Calculated properties

According to r2SCAN+rVV10, Cu2O (space group Fd-3m) has an energy relative to the Pn-3m structure of 279.8 meV/atom.